DFT results

Compound  Space group  System  Functional  Result
SrAgP  P-6m2  on the lattice of SrPdP  GGA-PBEsol  ρ$_{0λ}$ within the basal plane 23.99 10⁻¹⁶ Ω m²; ρλ along the c-axis 37.86 10⁻¹⁶ Ω m²
tetragonal TiPt$_2$Cu  No. 139  -  r²SCAN  ρ$_{0λ}$ within the basal plane 18.24 10⁻¹⁶ Ω m²; ρλ along the c-axis 7.331 10⁻¹⁶ Ω m²
tetragonal TiAuZn$_2$  No. 123  -  r²SCAN  ρ$_{0λ}$ within the basal plane 6.754 10⁻¹⁶ Ω m²; ρλ along the c-axis 14.35 10⁻¹⁶ Ω m²
trigonal Ta$_3$NbN$_2$  No. 156  -  GGA-PBEsol  ρ$_{0λ}$ within the basal plane 10.95 10⁻¹⁶ Ω m²; ρλ along the c-axis 9.513 10⁻¹⁶ Ω m²; polycrystalline Poisson's ratio ν (Hill average) 0.298; polycrystalline P-wave velocity 5.685 km s⁻¹; transverse acoustic velocity v$_T$ in polycrystalline form 3.048 km s⁻¹; elastic-constant Debye temperature T$_D$ 428.1 K
trigonal SnGe  No. 164  1 GPa  r²SCAN  ρ$_{0λ}$ within the basal plane 43.96 10⁻¹⁶ Ω m²; ρλ along the c-axis 93.40 10⁻¹⁶ Ω m²
Au2Ag  I4/mmm  on the lattice of Au2In  r²SCAN  ρ$_{0λ}$ within the basal plane 11.21 10⁻¹⁶ Ω m²; ρλ along the c-axis 10.32 10⁻¹⁶ Ω m²
rhombohedral Zr$_2$GaC  No. 166  -  r²SCAN  ρ$_{0λ}$ within the basal plane 13.57 10⁻¹⁶ Ω m²; ρλ along the c-axis 39.01 10⁻¹⁶ Ω m²; relative energy E$_{rel}$ (reference: R3m structure) -22.67 meV atom⁻¹
trigonal Y$_2$ZrCu$_3$  No. 164  -  GGA-PBEsol  ρ$_{0λ}$ within the basal plane 10.04 10⁻¹⁶ Ω m²; ρλ along the c-axis 12.49 10⁻¹⁶ Ω m²; polycrystalline Poisson's ratio ν (Hill average) 0.341; polycrystalline P-wave velocity 4.449 km s⁻¹; transverse acoustic velocity v$_T$ in polycrystalline form 2.183 km s⁻¹; elastic-constant Debye temperature T$_D$ 274.1 K
α-Ti  No. 194  +2% strain along [0001], no Poisson relaxation  GGA-PBEsol  ρ$_{0λ}$ within the basal plane 13.18 10⁻¹⁶ Ω m²; ρλ along the c-axis 9.803 10⁻¹⁶ Ω m²; energy relative to the unstrained structure 3.889 meV atom⁻¹; uniaxial stress (tension positive) 3.666 GPa
hexagonal LaIr$_3$Pt$_2$  No. 191  -  GGA-PBEsol  ρ$_{0λ}$ within the basal plane 9.532 10⁻¹⁶ Ω m²; ρλ along the c-axis 10.68 10⁻¹⁶ Ω m²; polycrystalline Poisson's ratio ν (Hill average) 0.307; polycrystalline P-wave velocity 4.639 km s⁻¹; transverse acoustic velocity v$_T$ in polycrystalline form 2.446 km s⁻¹; elastic-constant Debye temperature T$_D$ 312.3 K
tetragonal MoNiGa  No. 107  -  r2SCAN+rVV10  ρ$_{0λ}$ within the basal plane 8.542 10⁻¹⁶ Ω m²; ρλ along the c-axis 12.67 10⁻¹⁶ Ω m²
tetragonal Mg$_2$TiGa  No. 123  -  r²SCAN  ρ$_{0λ}$ within the basal plane 15.43 10⁻¹⁶ Ω m²; ρλ along the c-axis 18.06 10⁻¹⁶ Ω m²
tetragonal CaCo$_2$BP  No. 107  -  GGA-PBEsol  ρ$_{0λ}$ within the basal plane 17.91 10⁻¹⁶ Ω m²; ρλ along the c-axis 14.60 10⁻¹⁶ Ω m²; polycrystalline Poisson's ratio ν (Hill average) 0.174; polycrystalline P-wave velocity 6.354 km s⁻¹; transverse acoustic velocity v$_T$ in polycrystalline form 3.994 km s⁻¹; elastic-constant Debye temperature T$_D$ 557.3 K
tetragonal V$_3$Mo  No. 123  -  r²SCAN  ρ$_{0λ}$ within the basal plane 4.646 10⁻¹⁶ Ω m²; ρλ along the c-axis 4.077 10⁻¹⁶ Ω m²
rhombohedral SiZrCN  No. 160  lattice parameters set to AlZrCN values  GGA-PBEsol  ρ$_{0λ}$ within the basal plane 12.85 10⁻¹⁶ Ω m²; ρλ along the c-axis 9.836 10⁻¹⁶ Ω m²
tetragonal MoSi  No. 129  -  DFT-LDA  ρ$_{0λ}$ within the basal plane 16.39 10⁻¹⁶ Ω m²; ρλ along the c-axis 20.60 10⁻¹⁶ Ω m²
tetragonal PdAu$_3$  No. 139  -  N12  ρ$_{0λ}$ within the basal plane 9.681 10⁻¹⁶ Ω m²; ρλ along the c-axis 10.40 10⁻¹⁶ Ω m²
hexagonal CaRhP  No. 194  -  GGA-PBEsol  ρ$_{0λ}$ within the basal plane 7.862 10⁻¹⁶ Ω m²; ρλ along the c-axis 30.89 10⁻¹⁶ Ω m²; polycrystalline Poisson's ratio ν (Hill average) 0.350; polycrystalline P-wave velocity 5.304 km s⁻¹; transverse acoustic velocity v$_T$ in polycrystalline form 2.549 km s⁻¹; elastic-constant Debye temperature T$_D$ 319.4 K
PtAu3  P-6m2  -  GGA-PBEsol  ρ$_{0λ}$ within the basal plane 8.021 10⁻¹⁶ Ω m²; ρλ along the c-axis 12.12 10⁻¹⁶ Ω m²
β-Sn  -  -  GGA-PBEsol  ρ$_{0λ}$ within the basal plane 8.027 10⁻¹⁶ Ω m²; ρλ along the c-axis 9.166 10⁻¹⁶ Ω m²
rhombohedral SrCu$_3$  No. 166  -  r²SCAN  ρ$_{0λ}$ within the basal plane 11.44 10⁻¹⁶ Ω m²; ρλ along the c-axis 44.34 10⁻¹⁶ Ω m²
rhombohedral LaNi$_2$Ge  No. 166  -  GGA-PBEsol  ρ$_{0λ}$ within the basal plane 8.759 10⁻¹⁶ Ω m²; ρλ along the c-axis 25.33 10⁻¹⁶ Ω m²; polycrystalline Poisson's ratio ν (Hill average) 0.365; polycrystalline P-wave velocity 4.276 km s⁻¹; transverse acoustic velocity v$_T$ in polycrystalline form 1.969 km s⁻¹; elastic-constant Debye temperature T$_D$ 254.3 K
CdHfZn  I4mm  -  r²SCAN  ρ$_{0λ}$ within the basal plane 9.547 10⁻¹⁶ Ω m²; ρλ along the c-axis 24.95 10⁻¹⁶ Ω m²
NiAs-type TiAs  -  6 GPa  GGA-PBEsol  ρ$_{0λ}$ within the basal plane 16.39 10⁻¹⁶ Ω m²; ρλ along the c-axis 8.806 10⁻¹⁶ Ω m²